{"compound": "SnS2 on SnS", "method": "r2SCAN+rVV10 with HSE06 band edges", "remark": "unreliable, as it has next to no gap; this method failed a lab check: barrier for holes", "VBM of SnS relative to SnS2 [eV]": 2.03}